* Rh3Sn (I4/mmm): r2SCAN absorption cross section per unit volume of a small sphere in water from 400 to 700 nm 11 μm²/μm³, absorption cross section per unit volume of a small sphere in water from 700 to 1350 nm 3.1 μm²/μm³
* LaHfCuAs3 (P2_1/m): r2SCAN absorption cross section per unit volume of a small sphere in water from 400 to 700 nm 14 μm²/μm³, absorption cross section per unit volume of a small sphere in water from 700 to 1350 nm 6.0 μm²/μm³
* Sr2Pt6GeAs (C2/m): r2SCAN absorption cross section per unit volume of a small sphere in water from 400 to 700 nm 17 μm²/μm³, absorption cross section per unit volume of a small sphere in water from 700 to 1350 nm 5.8 μm²/μm³
* Zr2VRh (P4/mmm): r2SCAN absorption cross section per unit volume of a small sphere in water from 400 to 700 nm 14 μm²/μm³, absorption cross section per unit volume of a small sphere in water from 700 to 1350 nm 4.6 μm²/μm³
* Ba2Ag15Ga2 (R-3m): r2SCAN absorption cross section per unit volume of a small sphere in water from 400 to 700 nm 32 μm²/μm³, absorption cross section per unit volume of a small sphere in water from 700 to 1350 nm 3.1 μm²/μm³
* Sc6FeBi2 (P-62m): r2SCAN absorption cross section per unit volume of a small sphere in water from 400 to 700 nm 15 μm²/μm³, absorption cross section per unit volume of a small sphere in water from 700 to 1350 nm 6.1 μm²/μm³
* GdPdSn (Pnma): r2SCAN absorption cross section per unit volume of a small sphere in water from 400 to 700 nm 18 μm²/μm³, absorption cross section per unit volume of a small sphere in water from 700 to 1350 nm 7.1 μm²/μm³
* Ba2Au4Sn3Bi (P-4m2): r2SCAN absorption cross section per unit volume of a small sphere in water from 400 to 700 nm 21 μm²/μm³, absorption cross section per unit volume of a small sphere in water from 700 to 1350 nm 6.7 μm²/μm³
* Sr3AgIn (Cmcm): r2SCAN absorption cross section per unit volume of a small sphere in water from 400 to 700 nm 41 μm²/μm³, absorption cross section per unit volume of a small sphere in water from 700 to 1350 nm 7.6 μm²/μm³
* MgZr (P-3m1): r2SCAN absorption cross section per unit volume of a small sphere in water from 400 to 700 nm 14 μm²/μm³, absorption cross section per unit volume of a small sphere in water from 700 to 1350 nm 4.0 μm²/μm³
* LiYb3Cd2 (P-3m1): r2SCAN absorption cross section per unit volume of a small sphere in water from 400 to 700 nm 33 μm²/μm³, absorption cross section per unit volume of a small sphere in water from 700 to 1350 nm 5.8 μm²/μm³
* CaY2ScAs4 (P2/m): r2SCAN absorption cross section per unit volume of a small sphere in water from 400 to 700 nm 16 μm²/μm³, absorption cross section per unit volume of a small sphere in water from 700 to 1350 nm 9.8 μm²/μm³
* MgHf3N (Cmcm): r2SCAN absorption cross section per unit volume of a small sphere in water from 400 to 700 nm 16 μm²/μm³, absorption cross section per unit volume of a small sphere in water from 700 to 1350 nm 5.9 μm²/μm³
* Sc3RuPt2 (P4/mmm): r2SCAN absorption cross section per unit volume of a small sphere in water from 400 to 700 nm 21 μm²/μm³, absorption cross section per unit volume of a small sphere in water from 700 to 1350 nm 4.9 μm²/μm³
* Zr2Cu (C2/m): r2SCAN absorption cross section per unit volume of a small sphere in water from 400 to 700 nm 15 μm²/μm³, absorption cross section per unit volume of a small sphere in water from 700 to 1350 nm 3.9 μm²/μm³
* Ba2SrRuO6 (Fm-3m): r2SCAN absorption cross section per unit volume of a small sphere in water from 400 to 700 nm 13 μm²/μm³, absorption cross section per unit volume of a small sphere in water from 700 to 1350 nm 1.5 μm²/μm³
* silver antimony telluride (R-3m): r²SCAN+rVV10 absorption cross section per unit volume of a small sphere in water from 400 to 700 nm 5.6 μm²/μm³, absorption cross section per unit volume of a small sphere in water from 700 to 1350 nm 1.6 μm²/μm³
* Ca2MgIr3 (P6_3/mmc): r2SCAN absorption cross section per unit volume of a small sphere in water from 400 to 700 nm 15 μm²/μm³, absorption cross section per unit volume of a small sphere in water from 700 to 1350 nm 2.9 μm²/μm³
* ScIrGa (P-62m): r2SCAN absorption cross section per unit volume of a small sphere in water from 400 to 700 nm 14 μm²/μm³, absorption cross section per unit volume of a small sphere in water from 700 to 1350 nm 5.4 μm²/μm³
* Au6Zn5Ga (Cmmm): r2SCAN absorption cross section per unit volume of a small sphere in water from 400 to 700 nm 13 μm²/μm³, absorption cross section per unit volume of a small sphere in water from 700 to 1350 nm 2.4 μm²/μm³
* Mg2PtBi (P4/mmm): r2SCAN absorption cross section per unit volume of a small sphere in water from 400 to 700 nm 22 μm²/μm³, absorption cross section per unit volume of a small sphere in water from 700 to 1350 nm 2.3 μm²/μm³
* kappa-Zr9Mo4Ni: r2SCAN absorption cross section per unit volume of a small sphere in water from 400 to 700 nm 12 μm²/μm³, absorption cross section per unit volume of a small sphere in water from 700 to 1350 nm 3.5 μm²/μm³
* Sr3NiFe2O9 (P-3m1): r²SCAN+U absorption cross section per unit volume of a small sphere in water from 400 to 700 nm 18 μm²/μm³, absorption cross section per unit volume of a small sphere in water from 700 to 1350 nm 18 μm²/μm³
* La2CoAgC (P4/mmm): r2SCAN absorption cross section per unit volume of a small sphere in water from 400 to 700 nm 21 μm²/μm³, absorption cross section per unit volume of a small sphere in water from 700 to 1350 nm 7.2 μm²/μm³